Calculated properties

r2SCAN meta-GGA gives trigonal ScMgAu2Zn2 (P-3m1, no. 164) an elastic constant (C11) of 188 GPa, an elastic constant (C12) of 107 GPa, an elastic constant (C13) of 52.1 GPa, an elastic constant (C33) of 115 GPa, an elastic constant (C44) of 29.1 GPa and an elastic constant (C14) of 0.9 GPa.